First-principles data

the reaction CH2CHCH2* → CH2CHCH* + H* on Co/Si-terminated CoSi(100) precovered with 13.7 Si per nm², 1.17 nm² cell by RPBE//rev-vdW-DF2 (remark: the surface itself rearranges; the layer rearranges into a higher form than its reference, and a lower one may exist) → reaction barrier measured from the adsorbed reactant 2.06 eV, reverse reaction barrier with respect to separately adsorbed products 2.08 eV, difference in gas-referenced transition-state energy between the covered and clean surfaces (covered − clean) 0.46 eV
rutile (TiO2), titanium-site mercury (Hg_Ti), total spin moment of 1 μB in the -1 charge state and 0 μB in the -2 charge state by r²SCAN (remark: one charge is never the lowest (negative U); depends on the cell's size; from an extrapolated curve; such values missed their lab check) → Franck–Condon relaxation energy in charge state -1 after a vertical transition from charge state -2 0.68 eV, Huang–Rhys factor in charge state -1, starting from the geometry of charge state -2 15
initially bare Ge(100), with buckled dimers (p(2×2)), after adsorbing 12.5 I per nm², reaction I(g) → I(surface), 1.28 nm² cell by HSE06//r2SCAN+rVV10 (remark: r2SCAN+rVV10 missed its lab check on metals; a lower structure may exist; a rebuilt layer, which a real surface needn't reach) → mean reaction energy between zero coverage and this coverage -1.77 eV
monoclinic HfO2, copper–strontium defect pair (Cu_i–Sr_Hf), charge -1, atom: O with 2 Hf at 2.00 to 2.11 Å, 1 Cu at 2.05 Å and 1 Sr at 2.35 Å, 2.1 Å from the defect by HSE06 ΔSCF on r2SCAN geometries (remark: such values missed their lab check) → oxygen 1s core-electron binding energy minus its value at the same site in the defect-free lattice -0.50 eV, O 1s core-level shift with respect to the site-averaged pristine bulk value -0.76 eV
C2H5 adsorbed on a Ru(0001) slab already carrying 1.9 chd per nm², 1.59 nm² cell, chd: 1,3-cyclohexadiene by RPBE//rev-vdW-DF2 (remark: the same calculation in rev-vdW-DF2 missed its lab check on clean surfaces) → formation energy referenced to gas-phase CH4 and H2 1.96 eV
Li-doped ZnSe (F-43m, 6.25% of Zn sites substituted, 1.4×10²¹ cm⁻³), periodic charge-neutral doping, pristine r2SCAN lattice constants, SOC not included by r²SCAN (remark: not checked against measurements) → energy of the VBM above the Fermi level for the undoped host at the same hole concentration, assuming rigid bands 0.225 eV, rigid-band DOS at EF of the host at the same p-type carrier concentration 9.5e+21 per eV per cm³
reaction CH3NC(CH3)O* + O* → CH3C(O)NCH2* + OH* on the Ni(111) surface by RPBE//rev-vdW-DF2 (remark: not checked against measurements) → surface reaction energy ΔE, each adsorbate in its own cell 0.47 eV
SiO2(101) (α-cristobalite, 4.9 Cl/nm²), etch step (*O)3SiCl + HF(g) → (*O)2SiClF + *OH (HF breaking the Si-O back bond), computational cell spanning 1.63 nm² in the surface plane by HSE06-D3(BJ)//r2SCAN+rVV10 (remark: r2SCAN+rVV10 missed its lab check on barriers) → Ea (from the adsorbed state) 1.29 eV, barrier height relative to the separated reactants 1.11 eV, activation energy of the reverse reaction 0.47 eV, Ea,overall (largest value of later-state energy minus earlier-state energy) 1.29 eV